{"compound": "Co₄P₄SeS₃", "space_group": "R3", "method": "DFT-PBEsol", "v_L (polycrystal) [km s⁻¹]": 7.847, "isotropic aggregate V_S [km s⁻¹]": 4.840, "elastic-constant Debye temperature T_D [K]": 675.3}
{"compound": "Mn₂FeB₂", "space_group": "Cmmm", "method": "DFT-PBEsol", "v_L (polycrystal) [km s⁻¹]": 7.959, "isotropic aggregate V_S [km s⁻¹]": 4.659, "elastic-constant Debye temperature T_D [K]": 749.5}
{"compound": "Cd₂SnSe₂S₂", "space_group": "Fmm2", "method": "DFT-PBEsol", "v_L (polycrystal) [km s⁻¹]": 2.985, "isotropic aggregate V_S [km s⁻¹]": 1.629, "elastic-constant Debye temperature T_D [K]": 179.9}
{"compound": "NbCoPb", "space_group": "F4̄3m", "method": "PET-OMat-S (machine-learned potential)", "v_L (polycrystal) [km s⁻¹]": 4.360, "isotropic aggregate V_S [km s⁻¹]": 2.262, "elastic-constant Debye temperature T_D [K]": 284.4}
{"compound": "YLaIrZn", "space_group": "F4̄3m", "method": "MACE-MPA-0 (machine-learned potential)", "v_L (polycrystal) [km s⁻¹]": 3.658, "isotropic aggregate V_S [km s⁻¹]": 1.700, "elastic-constant Debye temperature T_D [K]": 200.7}
{"compound": "Ru6Zn4SiGe", "space_group": "C2/m", "method": "DFT-HSE06", "v_L (polycrystal) [km s⁻¹]": 5.781, "isotropic aggregate V_S [km s⁻¹]": 3.053, "elastic-constant Debye temperature T_D [K]": 429.8}
{"compound": "Al2B4AsP5", "space_group": "Cm", "method": "PET-OMat-S (machine-learned potential)", "v_L (polycrystal) [km s⁻¹]": 8.548, "isotropic aggregate V_S [km s⁻¹]": 5.221, "elastic-constant Debye temperature T_D [K]": 697.3}
{"compound": "Sr₃GaO", "space_group": "Pm3̄m", "method": "MACE-MPA-0 (machine-learned potential)", "v_L (polycrystal) [km s⁻¹]": 4.100, "isotropic aggregate V_S [km s⁻¹]": 2.483, "elastic-constant Debye temperature T_D [K]": 272.2}
{"compound": "Ti6PdSn", "space_group": "Pm-3", "method": "DFT-r2SCAN", "v_L (polycrystal) [km s⁻¹]": 5.836, "isotropic aggregate V_S [km s⁻¹]": 3.133, "elastic-constant Debye temperature T_D [K]": 405.7}
{"compound": "Mn₂FeGe", "space_group": "F4̄3m", "method": "PET-OMat-S (machine-learned potential)", "v_L (polycrystal) [km s⁻¹]": 6.435, "isotropic aggregate V_S [km s⁻¹]": 3.508, "elastic-constant Debye temperature T_D [K]": 514.3}
{"compound": "Ti6Al3C2N", "space_group": "Cm", "method": "DFT-PBEsol", "v_L (polycrystal) [km s⁻¹]": 8.527, "isotropic aggregate V_S [km s⁻¹]": 5.291, "elastic-constant Debye temperature T_D [K]": 731.8}
{"compound": "ScZr₂N₂", "space_group": "Immm", "method": "DFT-PBEsol", "v_L (polycrystal) [km s⁻¹]": 7.180, "isotropic aggregate V_S [km s⁻¹]": 4.189, "elastic-constant Debye temperature T_D [K]": 572.1}
{"compound": "CsRbAuI", "space_group": "F4̄3m", "method": "PET-MAD-S 1.6+D3(BJ) (machine-learned potential)", "v_L (polycrystal) [km s⁻¹]": 2.140, "isotropic aggregate V_S [km s⁻¹]": 1.173, "elastic-constant Debye temperature T_D [K]": 113.0}
{"compound": "TiNbRu₂", "space_group": "Fm3̄m", "method": "PET-OMAD-S (machine-learned potential)", "v_L (polycrystal) [km s⁻¹]": 5.773, "isotropic aggregate V_S [km s⁻¹]": 2.726, "elastic-constant Debye temperature T_D [K]": 371.6}
{"compound": "L12 PtCo₃", "method": "PET-OMat-S (machine-learned potential)", "v_L (polycrystal) [km s⁻¹]": 4.457, "isotropic aggregate V_S [km s⁻¹]": 2.814, "elastic-constant Debye temperature T_D [K]": 400.8}
{"compound": "Cd₂HgZnSe₂S₂", "space_group": "Pmm2", "method": "DFT-PBEsol", "v_L (polycrystal) [km s⁻¹]": 3.765, "isotropic aggregate V_S [km s⁻¹]": 1.776, "elastic-constant Debye temperature T_D [K]": 203.6}
{"compound": "InAl₂GaO₆", "space_group": "Cm", "method": "DFT-PBEsol", "v_L (polycrystal) [km s⁻¹]": 6.988, "isotropic aggregate V_S [km s⁻¹]": 3.626, "elastic-constant Debye temperature T_D [K]": 546.3}
{"compound": "MgPtCu₄", "space_group": "F4̄3m", "method": "PET-OMAD-S (machine-learned potential)", "v_L (polycrystal) [km s⁻¹]": 4.704, "isotropic aggregate V_S [km s⁻¹]": 2.392, "elastic-constant Debye temperature T_D [K]": 340.6}
{"compound": "Na₂LiInBr₄Cl₂", "space_group": "P1", "method": "DFT-PBEsol", "v_L (polycrystal) [km s⁻¹]": 2.633, "isotropic aggregate V_S [km s⁻¹]": 1.478, "elastic-constant Debye temperature T_D [K]": 161.5}
{"compound": "half-Heusler ZrRuTe", "method": "PET-MAD-S 1.6 (machine-learned potential)", "v_L (polycrystal) [km s⁻¹]": 4.966, "isotropic aggregate V_S [km s⁻¹]": 2.453, "elastic-constant Debye temperature T_D [K]": 298.0}
{"compound": "Sr₂HfAlO₆", "space_group": "Fm3̄m", "method": "PET-OMAD-S (machine-learned potential)", "v_L (polycrystal) [km s⁻¹]": 6.433, "isotropic aggregate V_S [km s⁻¹]": 3.518, "elastic-constant Debye temperature T_D [K]": 507.1}
{"compound": "MgZn₂In₂Se₆", "space_group": "P1", "method": "DFT-r2SCAN", "v_L (polycrystal) [km s⁻¹]": 3.656, "isotropic aggregate V_S [km s⁻¹]": 1.999, "elastic-constant Debye temperature T_D [K]": 222.6}
{"compound": "In₂AlGa₂P₄As", "space_group": "Cm", "method": "PET-OMat-S+D3(BJ) (machine-learned potential)", "v_L (polycrystal) [km s⁻¹]": 5.310, "isotropic aggregate V_S [km s⁻¹]": 2.969, "elastic-constant Debye temperature T_D [K]": 347.6}
{"compound": "TiZnAl", "space_group": "Immm", "method": "DFT-PBEsol", "v_L (polycrystal) [km s⁻¹]": 6.800, "isotropic aggregate V_S [km s⁻¹]": 4.163, "elastic-constant Debye temperature T_D [K]": 553.7}
{"compound": "LiSbF6", "space_group": "Fm-3m", "method": "PET-MAD-S 1.6 (machine-learned potential)", "v_L (polycrystal) [km s⁻¹]": 4.153, "isotropic aggregate V_S [km s⁻¹]": 2.282, "elastic-constant Debye temperature T_D [K]": 308.0}
{"compound": "full-Heusler HfRu₂Sn", "method": "PET-OMAD-S (machine-learned potential)", "v_L (polycrystal) [km s⁻¹]": 5.336, "isotropic aggregate V_S [km s⁻¹]": 3.063, "elastic-constant Debye temperature T_D [K]": 400.9}
{"compound": "HfZr₃B₄", "space_group": "Cm", "method": "DFT-PBEsol", "v_L (polycrystal) [km s⁻¹]": 6.792, "isotropic aggregate V_S [km s⁻¹]": 4.157, "elastic-constant Debye temperature T_D [K]": 580.3}
{"compound": "ZrTiHfN₃", "space_group": "Imm2", "method": "DFT-PBEsol", "v_L (polycrystal) [km s⁻¹]": 7.397, "isotropic aggregate V_S [km s⁻¹]": 4.292, "elastic-constant Debye temperature T_D [K]": 639.2}
{"compound": "V₅Ag", "space_group": "Cmmm", "method": "DFT-PBEsol", "v_L (polycrystal) [km s⁻¹]": 6.096, "isotropic aggregate V_S [km s⁻¹]": 3.033, "elastic-constant Debye temperature T_D [K]": 425.0}
{"compound": "Hf₃TaPd₂Sb₆", "space_group": "Fmm2", "method": "DFT-PBEsol", "v_L (polycrystal) [km s⁻¹]": 4.033, "isotropic aggregate V_S [km s⁻¹]": 1.968, "elastic-constant Debye temperature T_D [K]": 238.3}
{"compound": "SrMgAuSiGe", "space_group": "C2221", "method": "DFT-PBEsol", "v_L (polycrystal) [km s⁻¹]": 4.374, "isotropic aggregate V_S [km s⁻¹]": 2.549, "elastic-constant Debye temperature T_D [K]": 307.1}
{"compound": "Nb2TaMo3", "space_group": "P2/m", "method": "DFT-PBEsol", "v_L (polycrystal) [km s⁻¹]": 5.562, "isotropic aggregate V_S [km s⁻¹]": 2.702, "elastic-constant Debye temperature T_D [K]": 356.4}